Compound	Symmetry	System	Functional	Remark	net spin magnetisation per cell [μB]	Largest on-site spin moment [μB]
CaP2O4H4	C2/c	neutral P vacancy, 44-atom cell	LMBJ	-	1	0.296
S	P3₂, No. 145	Co on a lattice site (Co_S) (site 2 of 2), sublattice concentration 1/27	rVV10	-	1	0.936
Cr₄CuSnSe₈	I4̄m2, No. 119	Se-site Cl (Cl_Se) (next to 3 Cr and 1 Cu), sublattice concentration 1/16	DFT-HSE06	-	24.81	3.239
Hf2ZrS4Se2	-	neutral Zr vacancy in a sheet, 36-atom cell	DFT-r2SCAN	doubtful: the moment doesn't fit the electron count, so bands are partly filled on this k-mesh	1	0.239
ZnBa₂S₃	Pnma, No. 62	neutral Zn vacancy (V_Zn), 48-atom supercell	AM05	doubtful: the moment doesn't fit the electron count, so bands are partly filled on this k-mesh	1.895	0.481
ordered FrCl₀.₂₅Br₀.₇₅	Pm3̄m, No. 221	Br-site Se (Se_Br), sublattice concentration 1/12	DFT-PBEsol	-	1	0.809
CaAg2SnS4	I-42m	N substituting for S, 1 in 16	DFT-r2SCAN	-	1	0.480
Zn₂HgMg₂Se₅	I4̄m2, No. 119	Se-site P (P_Se) (next to 4 Mg), sublattice concentration 1/25	DFT-PBEsol	doubtful	0.353	0.093
Ta₂Zn₃O₈	C2/c, No. 15	Ta-site Cr (Cr_Ta), sublattice concentration 1/4	DFT-PBEsol	-	1	0.859
Al₂MgO₄	Cmcm, No. 63	Al-site Na (Na_Al), sublattice concentration 1/12	r2SCAN+D3(BJ)	-	2	0.523
MnFr₃O₄	Imm2, No. 44	O-site S (S_O) (6-fold site), sublattice concentration 1/16	DFT-PBEsol	-	8	1.444
CaF₂	Pnma, No. 62	Ca-site Ga (Ga_Ca), sublattice concentration 1/8	DFT-PBEsol	-	1	0.285